First-principles data

[GGA-PBEsol] barium indate [P4/mmm, tetragonal]: elastic stiffness coefficient c33 = 128.9 GPa, elastic stiffness coefficient c44 = 36.92 GPa, ν_VRH = 0.375
[PET-MAD-S 1.6 (machine-learned potential)] B2Al4N3As3 [P3m1]: cell volume per atom = 14 Å³/atom